First-principles data

EuTh2B6C3 (R-3m); DFT-r2SCAN; formation energy per atom -0.52 eV atom⁻¹
rhombohedral SnGeO3 (#148); vdW-DF-cx; formation energy per atom -1.62 eV atom⁻¹
Nb3Ga2 (P4/mbm); r²SCAN+rVV10; formation energy per atom -0.46 eV atom⁻¹
Be4WN4 (P63/mmc); DFT-r2SCAN; formation energy per atom -0.89 eV atom⁻¹
cubic ordered Mg0.5Cd0.5 (#221); r²SCAN+rVV10; formation energy per atom -0.08 eV atom⁻¹; vs experiment: CdMg (Pmma): formation enthalpy = -16.7 kJ/mol (298 K)
cubic Tl2CuScCl6 (#225); DFT-r2SCAN; formation energy per atom -1.57 eV atom⁻¹
tetragonal Li2CaHfF8 (#82); DFT-r2SCAN; formation energy per atom -3.86 eV atom⁻¹
SrCu2Si (P63/mmc); DFT-r2SCAN; formation energy per atom -0.32 eV atom⁻¹